Simulation summary

1. CaAl₂HfO₆ (Imm2, No. 44): MACE-MPA-0 (machine-learned potential) formation energy -3.25 eV/atom